Computed values

* clean surface of InGaZnO4 in the amorphous phase, surface Ga atom (bonded to 4 O, and to N of the adsorbate; 2.0 Å below the adsorbate-free surface's top heavy atom) beside intact adsorbed Hf(NMe2)4, areal coverage of 0.86 per square nanometer: r²SCAN ΔSCF on r²SCAN+rVV10 geometries (remark: its lab check passed, but had no case like this; one small patch, and a learned potential made the glass; partly dissociated, with a bond stretched by over 18%) Ga 2p3/2 core-level shift with respect to the substrate line 0.04 eV, initial-state term of ΔEB(Ga 2p3/2) relative to the substrate line -0.03 eV, Ga 2p3/2 final-state shift vs. the substrate line 0.07 eV
* GaN(10-10) (clean surface), surface Ga atom (bonded to 3 N, and to N of the adsorbate; 0.1 Å above the adsorbate-free surface's top heavy atom) beside the adsorbed product of the step SiMe3(NMe2) → SiMe3* + NMe2*, areal coverage of 1.01 per square nanometer: HSE06 ΔSCF on r²SCAN+rVV10 geometries (remark: its lab check passed, but had no case like this; the product may have lower forms) Ga 2p3/2 core-level shift with respect to the substrate line 0.21 eV
* GaAs(110) (clean surface), surface Ga atom (bonded to 3 As, and to Cl and Hf of the adsorbate; 0.6 Å below the adsorbate-free surface's top heavy atom) beside intact adsorbed HfCl4, areal coverage of 0.74 per square nanometer: r²SCAN ΔSCF on r²SCAN+rVV10 geometries (remark: its lab check passed, but had no case like this) Ga 2p3/2 core-level shift with respect to the substrate line 0.28 eV, initial-state term of ΔEB(Ga 2p3/2) relative to the substrate line 0.07 eV, Ga 2p3/2 final-state shift vs. the substrate line 0.21 eV
* bare (010) β-Ga2O3, surface Ga atom (bonded to 6 O; 1.5 Å below the surface's top heavy atom; one of 4 alike): HSE06 ΔSCF on r²SCAN+rVV10 geometries (remark: its lab check passed, but had no case like this; the surface is metastable, as it has a lower form) Ga 2p3/2 core-level shift with respect to the substrate line 0.00 eV
* RuAl(110) (clean surface), Ga atom (bonded to 3 C, and to 2 Ru and Al of the surface) of intact adsorbed GaMe3, areal coverage of 1.00 per square nanometer: RPBE ΔSCF on r²SCAN+rVV10 geometries (remark: not checked against measurements; at best metastable, as a reacted form is lower) core-level Ga 2p3/2 binding-energy shift (relative to Ga bonded to 3 C in gaseous GaMe3, after adding the adsorbate-free surface's work function) -2.27 eV
* gaseous tris(acetylacetonato)gallium (Ga(acac)3), Ga atom (bonded to 6 O), free molecule: HSE06 ΔSCF on r²SCAN+rVV10 geometries (remark: its lab check passed, but lacked some of these elements) XPS shift ΔEB of Ga 2p3/2 relative to Ga with 3 C neighbours in trimethylgallium vapour -0.47 eV
* hydroxylated wurtzite ZnO(0001) (5.6 bridging OH/nm²), Ga atom (in C2H6GaO; bonded to O and C, and to 2 O of the surface) of the adsorbed product of the step O-GaEt2* + H2O → O-GaEt(OH)* + C2H6 (earlier: GaEt3 binds at O-H and loses Et as C2H6), areal coverage of 0.92 per square nanometer: PBEsol ΔSCF on r²SCAN+rVV10 geometries (remark: not checked against measurements; the slab has an unscreened polarization field; the product may have lower forms) core-level Ga 2p3/2 binding-energy shift (relative to Ga bonded to 3 C in gaseous GaEt3) -2.59 eV
* In0.5Ga0.5As(110) (clean surface), surface Ga atom (bonded to 3 As; 0.8 Å below the surface's top heavy atom; one of 3 alike): r²SCAN ΔSCF on r²SCAN+rVV10 geometries (remark: its lab check passed, but had no case like this; the alloy is an ordered stand-in) Ga 2p3/2 core-level shift with respect to the substrate line 0.20 eV, initial-state term of ΔEB(Ga 2p3/2) relative to the substrate line 0.12 eV, Ga 2p3/2 final-state shift vs. the substrate line 0.08 eV
* (2×1)-reconstructed Si(100) surface with each dimer atom capped by one Cl, Ga atom (in C4H10Ga; bonded to 2 C, and to Cl of the surface) of reacted GaEt3 (split into C4H10ClGa (with Cl from the slab, with no bond to the surface) and C2H5 (on Si)), areal coverage of 0.85 per square nanometer: PBEsol ΔSCF on r²SCAN+rVV10 geometries (remark: not checked against measurements; other products may be lower) core-level Ga 2p3/2 binding-energy shift (relative to Ga bonded to 3 C in gaseous GaEt3) -0.22 eV
* (101) surface of α-cristobalite SiO2 with a single-silanol density of 4.9 nm⁻², Ga atom (in C2H6GaO3; bonded to 2 C, and to 2 O of the surface) of the adsorbed product of the step O-GaMe2* + O3 → O-GaMe(CH2-OOOH)* (earlier: GaMe3 binds at O-H and loses Me as CH4), areal coverage of 0.61 per square nanometer: r²SCAN ΔSCF on r²SCAN+rVV10 geometries (remark: not checked against measurements; the product may have lower forms) XPS shift ΔEB of Ga 2p3/2 relative to Ga with 3 C neighbours in trimethylgallium vapour 0.18 eV, initial-state part of the Ga 2p3/2 shift (relative to Ga bonded to 3 C in gaseous GaMe3) 0.75 eV, final-state (screening) part of the Ga 2p3/2 shift (relative to Ga bonded to 3 C in gaseous GaMe3) -0.57 eV
* pristine rhodium (111) substrate, Ga atom (in CH3Ga; bonded to C, and to 3 Rh of the surface) of reacted GaMe3 (split into CH3Ga (on Rh) and 2 × CH3 (on Rh)), areal coverage of 1.01 per square nanometer: r²SCAN ΔSCF on r²SCAN+rVV10 geometries (remark: not checked against measurements; other products may be lower) core-level Ga 2p3/2 binding-energy shift (relative to Ga bonded to 3 C in gaseous GaMe3, after adding the adsorbate-free surface's work function) -1.93 eV, initial-state part of the Ga 2p3/2 shift (relative to Ga bonded to 3 C in gaseous GaMe3, after adding the adsorbate-free surface's work function) 1.33 eV, final-state (screening) part of the Ga 2p3/2 shift (relative to Ga bonded to 3 C in gaseous GaMe3, after adding the adsorbate-free surface's work function) -3.26 eV
* Ru(0001), with a quarter layer of O in hcp hollows (2×2), Ga atom (bonded to 3 C, and to O of the surface) of intact adsorbed GaEt3, coverage 0.99 per nm²: RPBE ΔSCF on r²SCAN+rVV10 geometries (remark: not checked against measurements; at best metastable, as a reacted form is lower) core-level Ga 2p3/2 binding-energy shift (relative to Ga bonded to 3 C in gaseous GaEt3, after adding the adsorbate-free surface's work function) -1.69 eV
* gaseous chlorodimethylgallium (GaMe2Cl), Ga atom (bonded to 2 C and Cl), free molecule: r²SCAN ΔSCF on r²SCAN+rVV10 geometries (remark: its lab check passed, but lacked some of these elements) XPS shift ΔEB of Ga 2p3/2 relative to Ga with 3 C neighbours in trimethylgallium vapour 1.05 eV, initial-state part of the Ga 2p3/2 shift (relative to Ga bonded to 3 C in gaseous GaMe3) 0.98 eV, final-state (screening) part of the Ga 2p3/2 shift (relative to Ga bonded to 3 C in gaseous GaMe3) 0.07 eV
* bare Ir(111), Ga atom (in C2H6Ga; bonded to 2 C, and to 3 Ir of the surface) of the adsorbed product of the step GaMe3 → GaMe2* + Me*, coverage 0.98 per nm²: PBEsol ΔSCF on r²SCAN+rVV10 geometries (remark: not checked against measurements; the product may have lower forms) core-level Ga 2p3/2 binding-energy shift (relative to Ga bonded to 3 C in gaseous GaMe3, after adding the adsorbate-free surface's work function) -1.54 eV